Simulation summary

wurtzite-stannite Cu2ZnGeS4 (space group Pmn21); a search for surface states (r2SCAN); theoretical band gap narrowing due to unoccupied surface states 0.00 eV; theoretical extension of filled surface states into the gap from the valence band edge 0.00 eV; theoretical portion of the bandgap spanned by surface states 0.00 eV
SnCu2BaS4 (space group P3_121, #152); a search for surface states (r2SCAN+rVV10) (remark: may differ on a face or cut of like energy); theoretical band gap narrowing due to unoccupied surface states 0.00 eV; theoretical extension of filled surface states into the gap from the valence band edge 0.00 eV; theoretical portion of the bandgap spanned by surface states 0.00 eV
Cu3SbTe3 (space group R-3); a search for surface states (r2SCAN+rVV10) (remark: may differ on a face or cut of like energy; the crystal distorts in a learned potential; a narrow gap among heavy atoms, without spin-orbit coupling); theoretical band gap narrowing due to unoccupied surface states 0.00 eV; theoretical extension of filled surface states into the gap from the valence band edge 0.20 eV; theoretical portion of the bandgap spanned by surface states 0.20 eV
AlGa3N4 (space group Pm, #6); a search for surface states (r2SCAN); theoretical band gap narrowing due to unoccupied surface states 0.31 eV; theoretical extension of filled surface states into the gap from the valence band edge 0.18 eV; theoretical portion of the bandgap spanned by surface states 0.49 eV
In2PbS4 (space group C2/m, #12); a search for surface states (r2SCAN) (remark: a narrow gap among heavy atoms, without spin-orbit coupling); theoretical band gap narrowing due to unoccupied surface states 0.00 eV; theoretical extension of filled surface states into the gap from the valence band edge 0.00 eV; theoretical portion of the bandgap spanned by surface states 0.00 eV
pyrochlore Y2Ge2O7 (space group Fd-3m, #227); a search for surface states (r2SCAN) (remark: may differ on a face or cut of like energy; a learned potential puts a cut that couldn't be used 0.30 J/m² lower); theoretical band gap narrowing due to unoccupied surface states 0.35 eV; theoretical extension of filled surface states into the gap from the valence band edge 0.80 eV; theoretical portion of the bandgap spanned by surface states 1.15 eV
YLaTe3 (space group Cmcm, #63); a search for surface states (r2SCAN) (remark: may differ on a face or cut of like energy; a narrow gap among heavy atoms, without spin-orbit coupling); theoretical band gap narrowing due to unoccupied surface states 0.00 eV; theoretical extension of filled surface states into the gap from the valence band edge 0.00 eV; theoretical portion of the bandgap spanned by surface states 0.00 eV
BaZrN2 (space group P4/nmm); a search for surface states (r2SCAN); theoretical band gap narrowing due to unoccupied surface states 0.16 eV; theoretical extension of filled surface states into the gap from the valence band edge 0.00 eV; theoretical portion of the bandgap spanned by surface states 0.16 eV
Ba3La4O9 (space group R3); a search for surface states (r2SCAN) (remark: may differ on a face or cut of like energy; a learned potential puts a cut that couldn't be used 0.19 J/m² lower); theoretical band gap narrowing due to unoccupied surface states 1.00 eV; theoretical extension of filled surface states into the gap from the valence band edge 0.03 eV; theoretical portion of the bandgap spanned by surface states 1.03 eV
AlCdCuS3 (space group Cm, #8); a search for surface states (r2SCAN); theoretical band gap narrowing due to unoccupied surface states 0.00 eV; theoretical extension of filled surface states into the gap from the valence band edge 0.00 eV; theoretical portion of the bandgap spanned by surface states 0.00 eV
dolomite-type MgSnB2O6; a search for surface states (r2SCAN) (remark: may differ on a face or cut of like energy); theoretical band gap narrowing due to unoccupied surface states 0.56 eV; theoretical extension of filled surface states into the gap from the valence band edge 1.06 eV; theoretical portion of the bandgap spanned by surface states 1.62 eV
AlGaCu2Te4 (space group I-4, #82); a search for surface states (r2SCAN) (remark: may differ on a face or cut of like energy); theoretical band gap narrowing due to unoccupied surface states 0.01 eV; theoretical extension of filled surface states into the gap from the valence band edge 0.00 eV; theoretical portion of the bandgap spanned by surface states 0.01 eV
AgTmS2 (space group I4_1md, #109); a search for surface states (r2SCAN) (remark: a learned potential puts a cut that couldn't be used 0.08 J/m² lower; 4f levels left out); theoretical band gap narrowing due to unoccupied surface states 0.05 eV; theoretical extension of filled surface states into the gap from the valence band edge 0.00 eV; theoretical portion of the bandgap spanned by surface states 0.05 eV
Pt4SeS3 (space group P-4m2, #115); a search for surface states (r2SCAN); theoretical band gap narrowing due to unoccupied surface states 0.00 eV; theoretical extension of filled surface states into the gap from the valence band edge 0.17 eV; theoretical portion of the bandgap spanned by surface states 0.17 eV
Mg2GeSiN4 (space group Pmn2_1, #31); a search for surface states (r2SCAN); theoretical band gap narrowing due to unoccupied surface states 0.54 eV; theoretical extension of filled surface states into the gap from the valence band edge 0.09 eV; theoretical portion of the bandgap spanned by surface states 0.63 eV
B3 BeTe; a search for surface states (r2SCAN+rVV10); theoretical band gap narrowing due to unoccupied surface states 0.35 eV; theoretical extension of filled surface states into the gap from the valence band edge 0.00 eV; theoretical portion of the bandgap spanned by surface states 0.35 eV